DFT results

At the PBEsol level, Ag substituting for Zn (Ag<sub>Zn</sub>) (next to 1 W, 5 Zn and 8 Zr) in Zn<sub>3</sub>WZr<sub>4</sub> in P4/mmm, no. 123 (1 out of 12) shows a near-Fermi-level density of states (DOS, window half-width ≈ 0.4 eV) of 0.730 states/eV per atom.
According to LAK, a neutral O interstitial in Mg14GaSn in P4/mmm (32-atom cell) has a near-Fermi-level density of states (DOS, window half-width ≈ 0.4 eV) of 0.357 states/eV per atom.
At the optPBE-vdW level, P substituting for C (P<sub>C</sub>) (site 2 of 4) in ordered Si<sub>1.5</sub>Sn<sub>0.5</sub>C in P3m1, no. 156 (1 out of 12) shows a near-Fermi-level density of states (DOS, window half-width ≈ 0.4 eV) of 0.099 states/eV per atom.
At the r²SCAN level, a neutral Ni monovacancy (V<sub>Ni</sub>) in NiPt<sub>3</sub>Zr<sub>2</sub>Si<sub>4</sub> in P-4m2, no. 115 (supercell of 40 atoms) (remark: doubtful: the average over energy may be far from the value at the Fermi level itself, and can even change the other way) shows a near-Fermi-level density of states (DOS, window half-width ≈ 0.4 eV) of 0.331 states/eV per atom.
At the HSE06 level, a neutral In monovacancy (V<sub>In</sub>) (site 3 of 4) in In<sub>5</sub>Ir in Pmma, no. 51 (supercell of 24 atoms) shows a near-Fermi-level density of states (DOS, window half-width ≈ 0.4 eV) of 0.347 states/eV per atom.
According to LDA, Pd substituting for Al (Pd<sub>Al</sub>) in 211 MAX phase vanadium aluminum carbide (1 out of 8) has a near-Fermi-level density of states (DOS, window half-width ≈ 0.4 eV) of 0.601 states/eV per atom.
According to SG4, F substituting for O (F<sub>O</sub>) (5-fold site) in orthorhombic lanthanum titanium trioxide (8.33% F-doped) has a near-Fermi-level density of states (DOS, window half-width ≈ 0.4 eV) of 0.525 states/eV per atom.
According to r2SCAN-L, a neutral Ag monovacancy (V<sub>Ag</sub>) (site 5 of 7) in BiAg<sub>14</sub>Au in Amm2, no. 38 (supercell of 32 atoms) has a near-Fermi-level density of states (DOS, window half-width ≈ 0.4 eV) of 0.302 states/eV per atom.
According to PBEsol, a neutral Hg monovacancy (V<sub>Hg</sub>) in HgPd<sub>5</sub>Se in P4/mmm, no. 123 (supercell of 28 atoms) has a near-Fermi-level density of states (DOS, window half-width ≈ 0.4 eV) of 0.466 states/eV per atom.
At the HSE06 level, IrV<sub>2</sub>WO<sub>8</sub> in Imm2, no. 44 shows a near-Fermi-level density of states (DOS, window half-width ≈ 0.4 eV) of 0.002 states/eV per atom and a highest spin magnetic moment among all atomic sites of 1.555 Bohr magnetons.
According to r2SCAN+SOC, TiHf<sub>2</sub>Ge<sub>2</sub> in P4/mbm, no. 127 has a near-Fermi-level density of states (DOS, window half-width ≈ 0.4 eV) of 0.698 states/eV per atom.
At the N12 level, Al<sub>2</sub>NiCuRh<sub>2</sub> in Fmm2, no. 42 (remark: doubtful: it relaxed to a cell whose proportions differ from the given one's by over 8%) shows a near-Fermi-level density of states (DOS, window half-width ≈ 0.4 eV) of 0.626 states/eV per atom and a ΔE<sub>mix</sub> vs. Fmmm RhCuAl and Fmmm RhNiAl of 4.950 meV/atom.
According to r2SCAN+SOC, Ti<sub>3</sub>HfC<sub>2</sub>Si<sub>2</sub> in Pm, no. 6 has a near-Fermi-level density of states (DOS, window half-width ≈ 0.4 eV) of 0.427 states/eV per atom.
At the HSE06 level, a neutral Al antisite on the Co site (Al<sub>Co</sub>) (site 1 of 2) in Al<sub>2</sub>Co<sub>2</sub>RhIrTi<sub>2</sub> in P-4m2, no. 115 (supercell of 32 atoms) shows a near-Fermi-level density of states (DOS, window half-width ≈ 0.4 eV) of 0.241 states/eV per atom, a near-E<sub>F</sub> spin polarization of 95.01 %, a total magnetization of the cell of 8 Bohr magnetons and a highest spin magnetic moment among all atomic sites of 1.648 Bohr magnetons.
At the revTPSS level, a neutral S vacancy in Zr2AgS4 in I41/amd (28-atom cell) shows a near-Fermi-level density of states (DOS, window half-width ≈ 0.4 eV) of 0.423 states/eV per atom.
According to PBEsol, Al<sub>7</sub>Ag<sub>2</sub>Y<sub>2</sub>Sr in C2/m, no. 12 has a near-Fermi-level density of states (DOS, window half-width ≈ 0.4 eV) of 0.415 states/eV per atom.
At the r2SCAN+D3(BJ) level, IrTiO<sub>4</sub> in I4<sub>1</sub>md, no. 109 (remark: doubtful: the average over energy may be far from the value at the Fermi level itself, and can even change the other way) shows a near-Fermi-level density of states (DOS, window half-width ≈ 0.4 eV) of 0.410 states/eV per atom.
At the HSE03 level, a neutral Bi monovacancy (V<sub>Bi</sub>) in BiSn<sub>4</sub>La<sub>3</sub> in I4/mcm, no. 140 (supercell of 32 atoms) shows a near-Fermi-level density of states (DOS, window half-width ≈ 0.4 eV) of 0.506 states/eV per atom.
According to PBEsol, Si substituting for Sb (Si<sub>Sb</sub>) in InAuSb in F-43m, no. 216 (1 out of 8) (remark: doubtful) has a near-Fermi-level density of states (DOS, window half-width ≈ 0.4 eV) of 0.497 states/eV per atom.
At the r²SCAN level, SnGe in R3m shows a near-Fermi-level density of states (DOS, window half-width ≈ 0.4 eV) of 0.046 states/eV per atom.
According to HISS, ZnAuNi<sub>2</sub> in P4/mmm, no. 123 (remark: doubtful: the cell isn't fully relaxed) has a near-Fermi-level density of states (DOS, window half-width ≈ 0.4 eV) of 0.236 states/eV per atom, a near-E<sub>F</sub> spin polarization of -5.66 %, a G<sub>H</sub> of 29.00 GPa, a VRH Young's modulus of 81.09 GPa, an elastic stiffness c11 of 164.5 GPa and an elastic stiffness c12 of 157.6 GPa.
According to PBEsol, a neutral Y monovacancy (V<sub>Y</sub>) (14-fold site) in GaRu<sub>4</sub>Y<sub>5</sub> in P4/mmm, no. 123 (supercell of 40 atoms) (remark: doubtful: a label or description may not fit the structure that was computed) has a near-Fermi-level density of states (DOS, window half-width ≈ 0.4 eV) of 0.754 states/eV per atom.
At the HSE06 level, Hf substituting for Rh (Hf<sub>Rh</sub>) in CsCl-type InRh (1 out of 16) shows a near-Fermi-level density of states (DOS, window half-width ≈ 0.4 eV) of 0.396 states/eV per atom.
According to HSE06, Ag substituting for Pt (Ag<sub>Pt</sub>) in CuPt<sub>2</sub>Y in P4/mmm, no. 123 (1 out of 16) has a near-Fermi-level density of states (DOS, window half-width ≈ 0.4 eV) of 0.174 states/eV per atom.